Calculated properties

Task: estimate the r2SCAN+D4 result for BaSr2O3 [Immm].
Answer: formation energy -2.9 eV per atom

Q: What does r2SCAN meta-GGA give for CoPdNi4 [P3m1] (remark: doubtful: it includes the strain energy of another functional's geometry)?
A: The formation energy is 0.1 eV per atom.

Q: What does vdW-DF3-opt2 give for Zr8NbMoGa6 [I-42m] (remark: doubtful: it includes the strain energy of another functional's geometry)?
A: The formation energy is -0.5 eV per atom.

Task: estimate the DFT (PBEsol) result for Mg3ZnTe4 [Cm].
Answer: formation energy -0.7 eV per atom

Q: What does DFT-LDA give for Ti9Al3CN2 [P-3m1] (remark: doubtful: it includes the strain energy of another functional's geometry)?
A: The formation energy is -1.0 eV per atom.

Q: What does SevenNet-0 (machine-learned potential) give for Fe5Si [P4/mmm] (remark: doubtful: it relaxed to a cell whose proportions differ from the given one's by over 8%)?
A: The formation energy is -0.2 eV per atom.

Task: estimate the DFT (PBEsol) result for ScSiGeTaO8 [I-4m2].
Answer: formation energy -2.8 eV per atom

Task: estimate the r2SCAN meta-GGA result for SrHfPd2 [P4/mmm].
Answer: formation energy -0.6 eV per atom

Q: What does DFT-LDA give for scheelite LuLF (remark: doubtful: it includes the strain energy of another functional's geometry)?
A: The formation energy is -4.0 eV per atom.

Q: What does HSE06 hybrid DFT give for Sr4Ti4O11 [Pmm2] (remark: doubtful: it includes the strain energy of another functional's geometry)?
A: The formation energy is -3.1 eV per atom.

Q: What does DFT (PBEsol) give for AuAg2In [I-4m2]?
A: The formation energy is -0.1 eV per atom.

Q: What does MS-PBEl give for MoCr [Pm-3m] (remark: doubtful: it includes the strain energy of another functional's geometry)?
A: The formation energy is 0.1 eV per atom.